HSE gives IrFe₄Ru₄ intermetallic (I4/mmm) (remark: doubtful: it includes the strain energy of another functional's geometry) an excess enthalpy over a mechanical mixture of I4/mmm IrRu₈ and I4/mmm IrFe₈ of -38.97 meV/atom.